compound; symmetry; method; ΔHf [eV/atom]
GaNi2Ag; P4/mmm; TM; -0.14